{"formula": "Fe1 Sc3 Si3", "sg": "#12", "case": "Co on the Fe site (Co_Fe), 1 of 6 replaced", "xc": "mBEEF", "density of electronic states g(E) within roughly 0.4 eV on either side of the Fermi level [states/eV per atom]": 0.568}
{"formula": "Ba1 In4 Sb2(010) surface", "sg": "#12", "case": "slab thickness = 5.1 Å", "xc": "r2SCAN", "WF [eV]": 3.85}
{"formula": "S1 Se1 Te2 Zn4", "sg": "#160", "case": "I on the Se site (I_Se) (site 2 of 2), 1 of 6 replaced", "xc": "HSE06", "computed max. energy gap near EF [eV]": 1.106, "computed energy gap between occupied and unoccupied states [eV]": 0.000}
{"formula": "B2 MnPd", "observed": "MnPd (P4/mmm): ordered moment 4.4 μB (for Mn, neutron diffraction)", "xc": "AM05", "density of electronic states g(E) within roughly 0.4 eV on either side of the Fermi level [states/eV per atom]": 0.645, "largest local magnetic moment (spin contribution) [μB]": 3.852}
{"formula": "In2 N1 Y6", "sg": "#225", "case": "Tl on the In site (Tl_In), 1 of 8 replaced", "xc": "r2SCAN", "substitutional energy [eV]": 0.34}
{"formula": "B2 IrAl", "sg": "#221", "case": "Co on the Al site (Co_Al), 1 of 16 replaced", "xc": "PBEsol", "substitutional energy [eV]": 2.15}
{"formula": "Y3PdZn2", "sg": "P4/mmm", "xc": "r2SCAN", "atomic volume [Å³/atom]": 22.2}
{"formula": "C1 N2 V1 W2", "sg": "#187", "case": "neutral N antisite on the C site (N_C), calculated in a cell of 24 atoms", "xc": "BLYP", "density of electronic states g(E) within roughly 0.4 eV on either side of the Fermi level [states/eV per atom]": 0.409}